Calculations on p-type carriers in tetragonal Al2Te5 in No. 87 with HSE06+SOC yield a S at carrier concentration 1e+18 cm⁻³ and T = 600 K of 706 μV K⁻¹, a S at carrier concentration 1e+19 cm⁻³ and T = 600 K of 507 μV K⁻¹, a S at carrier concentration 1e+20 cm⁻³ and T = 600 K of 310 μV K⁻¹ and a S at carrier concentration 1e+21 cm⁻³ and T = 600 K of 119 μV K⁻¹. With HSE06+SOC, we obtain for p-type carriers in monoclinic AgTeSe3 in No. 12 a S at carrier concentration 1e+18 cm⁻³ and T = 600 K of -93 μV K⁻¹, a S at carrier concentration 1e+19 cm⁻³ and T = 600 K of 50 μV K⁻¹, a S at carrier concentration 1e+20 cm⁻³ and T = 600 K of 202 μV K⁻¹ and a S at carrier concentration 1e+21 cm⁻³ and T = 600 K of 40 μV K⁻¹. Calculations on holes in AgPSe3F6 in C2/m with r2SCAN+SOC yield a S at carrier concentration 1e+18 cm⁻³ and T = 600 K of 754 μV K⁻¹, a S at carrier concentration 1e+19 cm⁻³ and T = 600 K of 556 μV K⁻¹, a S at carrier concentration 1e+20 cm⁻³ and T = 600 K of 360 μV K⁻¹ and a S at carrier concentration 1e+21 cm⁻³ and T = 600 K of 175 μV K⁻¹. With r2SCAN+SOC, we obtain for electrons in chalcopyrite InGaP2 in I-42d a S at carrier concentration 1e+18 cm⁻³ and T = 600 K of -335 μV K⁻¹, a S at carrier concentration 1e+19 cm⁻³ and T = 600 K of -188 μV K⁻¹ and a S at carrier concentration 1e+20 cm⁻³ and T = 600 K of -173 μV K⁻¹. Calculations on n-type conduction in rhombohedral ZrBa4O6 in No. 167 with r2SCAN+SOC (remark: The electrons are so heavy that they may hop rather than move in bands, which the calculation assumes) yield a S at carrier concentration 1e+18 cm⁻³ and T = 600 K of -792 μV K⁻¹, a S at carrier concentration 1e+19 cm⁻³ and T = 600 K of -594 μV K⁻¹, a S at carrier concentration 1e+20 cm⁻³ and T = 600 K of -395 μV K⁻¹ and a S at carrier concentration 1e+21 cm⁻³ and T = 600 K of -192 μV K⁻¹. Calculations on n-type conduction in orthorhombic BeGeN2 in No. 33 with HSE06+SOC yield a S at carrier concentration 1e+18 cm⁻³ and T = 600 K of -455 μV K⁻¹, a S at carrier concentration 1e+19 cm⁻³ and T = 600 K of -262 μV K⁻¹ and a S at carrier concentration 1e+20 cm⁻³ and T = 600 K of -100 μV K⁻¹. Calculations on holes in LaAlGe in I41md with r2SCAN+SOC (remark: The undoped crystal's own electrons and holes change the coefficient by 10 μV/K or more up to 10²⁰ per cm³ at 300 K, up to 10²¹ at 600 K and up to 10²¹ at 900 K, and the second set's often at heavier doping and lower temperature too. Those values, of which some even have their sign reversed, hang on the overlap, and on giving electrons and holes the same relaxation time. r2SCAN can close a real gap. HSE06 gives these bands no gap) yield a S at carrier concentration 1e+18 cm⁻³ and T = 600 K of 1 μV K⁻¹, a S at carrier concentration 1e+19 cm⁻³ and T = 600 K of 3 μV K⁻¹, a S at carrier concentration 1e+20 cm⁻³ and T = 600 K of 20 μV K⁻¹ and a S at carrier concentration 1e+21 cm⁻³ and T = 600 K of 65 μV K⁻¹. Calculations on p-type carriers in orthorhombic ZrScCuS4 in No. 74 with r2SCAN+SOC (remark: The undoped crystal's own electrons and holes change the coefficient by 10 μV/K or more up to 10¹⁹ per cm³ at 300 K, up to 10²⁰ at 600 K and up to 10²⁰ at 900 K, and the second set's often at heavier doping and lower temperature too. Those values, of which some even have their sign reversed, hang on the gap, and on giving electrons and holes the same relaxation time. r2SCAN usually makes a gap too narrow. HSE06 gives these bands a gap of 0.74 eV) yield a S at carrier concentration 1e+18 cm⁻³ and T = 600 K of -12 μV K⁻¹, a S at carrier concentration 1e+19 cm⁻³ and T = 600 K of 79 μV K⁻¹, a S at carrier concentration 1e+20 cm⁻³ and T = 600 K of 232 μV K⁻¹ and a S at carrier concentration 1e+21 cm⁻³ and T = 600 K of 94 μV K⁻¹. With r2SCAN+SOC, we obtain for p-type carriers in 4H-SiC a S at carrier concentration 1e+18 cm⁻³ and T = 600 K of 696 μV K⁻¹ and a S at carrier concentration 1e+19 cm⁻³ and T = 600 K of 498 μV K⁻¹. With r2SCAN+SOC, we obtain for n-type conduction in orthorhombic La2Te2S in No. 36 a S at carrier concentration 1e+18 cm⁻³ and T = 600 K of -531 μV K⁻¹, a S at carrier concentration 1e+19 cm⁻³ and T = 600 K of -335 μV K⁻¹, a S at carrier concentration 1e+20 cm⁻³ and T = 600 K of -154 μV K⁻¹ and a S at carrier concentration 1e+21 cm⁻³ and T = 600 K of -38 μV K⁻¹. With HSE06+SOC, we obtain for p-type carriers in monoclinic Ta2Zn3O8 in No. 15 a S at carrier concentration 1e+18 cm⁻³ and T = 600 K of 814 μV K⁻¹, a S at carrier concentration 1e+19 cm⁻³ and T = 600 K of 616 μV K⁻¹, a S at carrier concentration 1e+20 cm⁻³ and T = 600 K of 417 μV K⁻¹ and a S at carrier concentration 1e+21 cm⁻³ and T = 600 K of 219 μV K⁻¹. With r2SCAN+SOC, we obtain for n-type conduction in triclinic ZnBaSi3O8 in No. 2 a S at carrier concentration 1e+18 cm⁻³ and T = 600 K of -489 μV K⁻¹, a S at carrier concentration 1e+19 cm⁻³ and T = 600 K of -293 μV K⁻¹ and a S at carrier concentration 1e+20 cm⁻³ and T = 600 K of -120 μV K⁻¹.